Computed values

Crystal, Space group, Theory, Bulk modulus [GPa]
rhombohedral GaNb7O12, R3, r2SCAN, 158
Mg2Sn3O8, P-1, r2SCAN, 136
1T-zirconium ditelluride, -, r2SCAN+D4, 24
Ti20Ga7Sn8, Cmcm, r2SCAN, 120
monoclinic Cs2BeAlTiO4(AsO4), Pc, r2SCAN, 47
HfW2N4, Pbcn, r2SCAN, 284
monoclinic Li2Sr2Mg2SiTe3, Pm, r2SCAN, 35
Hf8HgZn2C6Bi, P21/m, r2SCAN, 147